[DFT-HSE06] C1 Si3 (P-3m1, trigonal): DOS near EF (about ±0.4 eV) = 0.116 states/eV per atom
[r²SCAN+rVV10] Nb2 Re1 Se8 W1 (Pmm2, orthorhombic), neutral vacant selenium site (Va_Se) (site 3 of 4), calculated in a cell of 24 atoms (remark: doubtful): DOS near EF (about ±0.4 eV) = 0.353 states/eV per atom, spin polarisation near the Fermi level = -27.31 %, total magnetic moment per cell = 3.547 μ_B
[N12-SX] Cu2 Ni2 Pd1 Sc1 (Imm2, orthorhombic): DOS near EF (about ±0.4 eV) = 0.354 states/eV per atom
[DFT-PBEsol] C1 V3 Zr3 (Fd-3m, cubic), titanium substituting for vanadium (Ti_V) (site 1 of 2), sublattice concentration 1/12: DOS near EF (about ±0.4 eV) = 1.236 states/eV per atom